Q: What does r2SCAN+rVV10 give for Pb4Br4ICl3 (Cm)?
A: The theoretical electronic band gap is 3.01 eV.

Q: What does r2SCAN-L give for AlAgSTe (I2₁2₁2₁)?
A: The hole effective mass (harmonic mean over directions) is 0.581 m0.

Q: What does DFT (PBEsol) give for NbMoVC₃ (Imm2)?
A: The formation enthalpy is -0.35 eV/atom.

Task: estimate the r2SCAN+rVV10 result for PdTi₅ (Cmmm).
Answer: V/N 16.3 Å³/atom

Task: estimate the rVV10 result for PtHf₃S₃Se₅ (P3m1) (remark: doubtful: the gap is so narrow that the bands may be inverted).
Answer: effective mass of electrons 0.57 m0

Task: estimate the AM05 result for ordered ZnSnSe₁.₅Te₀.₅ (Cm).
Answer: V/N 26.8 Å³/atom

Task: estimate the DFT (PBEsol) result for SnAg₂Au (P3m1).
Answer: lowest zone-center optical phonon frequency (negative if imaginary) 35.49 cm-1

Q: What does SevenNet-0 (machine-learned potential) give for AgPdPtSb (F4̄3m)?
A: The V/N is 17.6 Å³/atom.